{"compound": "HCO adsorbed on PF3-precovered Ru(0001) with 2.9 PF3 per nm²", "system": "1.02 nm² cell", "method": "optB88-vdW//rev-vdW-DF2", "remark": "the same calculation in rev-vdW-DF2 missed its lab check on clean surfaces; an adsorbed state may be short-lived", "change in adsorption energy relative to the clean surface (positive = weaker binding) [eV]": -0.02}
{"compound": "atomic Cl adsorbed on Si-terminated C54-TiSi2(111) precovered with 1.7 C6H6 per nm²", "system": "1.82 nm² cell", "method": "RPBE//rev-vdW-DF2", "remark": "the same calculation in rev-vdW-DF2 missed its lab check on clean surfaces; the clean surface's cell may differ in width", "change in adsorption energy relative to the clean surface (positive = weaker binding) [eV]": -0.06}
{"compound": "MoOCl3 adsorbed on NH-precovered Mo(110) with 10.7 NH per nm²", "system": "1.12 nm² cell", "method": "rev-vdW-DF2", "remark": "this method missed its lab check on clean surfaces; the layer rearranges into a higher form than its reference, and a lower one may exist; it may split as it lands; an adsorbed state may be short-lived", "change in adsorption energy relative to the clean surface (positive = weaker binding) [eV]": 2.50}
{"compound": "N2* on Rh(111) at an EtCp precoverage of 1.9 nm⁻²", "system": "1.57 nm² cell", "method": "r2SCAN+rVV10//rev-vdW-DF2", "remark": "the same calculation in rev-vdW-DF2 missed its lab check on clean surfaces; the slab's lower magnetic state isn't used; the clean surface's cell may differ in width", "change in adsorption energy relative to the clean surface (positive = weaker binding) [eV]": 0.00}